DFT results

gas-phase ligand exchange Al(CH3CH(CH3)O)(CH3)2 + BH3 → AlH(CH3CH(CH3)O)(CH3) + BH2CH3 by ωB97X-D3(BJ) → bond length r(Al–C) (reactant 1, reacting bond) 1.95 Å, Mayer bond order (MBO) of the reactive Al–C bond in the first reactant 1.08, Hirshfeld charge of Al in the first reactant 0.61 e, B–H bond length (reacting bond, second reactant) 1.20 Å, B–H Mayer bond order in the second reactant (reacting bond) 0.98, net atomic charge of B in the second reactant from Hirshfeld analysis 0.18 e
amorphous In-Ga-Zn-O (In:Ga:Zn = 1:4:1), In atom (bonded to 6 O at 2.10 to 2.31 Å), sample 2, generated by quenching, no defect introduced by LAK on r2SCAN geometries (remark: such values missed their lab check, which had only other elements; a learned potential made the glass; the sign means little, as η is near 1) → ¹¹⁵In C_Q 187 MHz
IGZO (space group P2/m, No. 10), V_Ga-H_i pair, ordered rows of gallium and zinc, defect charge -2 by r2SCAN → Bader charge on a single Zn atom at 3.2 Å from the defect centre 1.35 e, Bader charge on a single Zn atom at 3.3 Å from the defect centre 1.34 e, Bader charge on a single In atom at 3.4 Å from the defect centre 1.92 e, mean Bader charge per atom for 2 O atoms lying 3.6 Å from the defect center -1.29 e, mean Bader charge per atom for 2 Zn atoms lying 3.7 Å from the defect center 1.32 e, mean Bader charge per atom for 2 O atoms lying 4.1 Å from the defect center -1.32 e
lutetium and tantalum co-doped tetragonal-phase Hf0.5Zr0.5O2 (P42/nmc), at 12.5% and 12.5% of cation sites, respectively, stress-free, Hf12Zr12Lu4Ta4O64 SQS supercell, one configuration by LDA (remark: the same calculation in r2SCAN+rVV10 missed its lab check) → energy relative to the polar orthorhombic Pca2_1 phase 15.9 meV per formula unit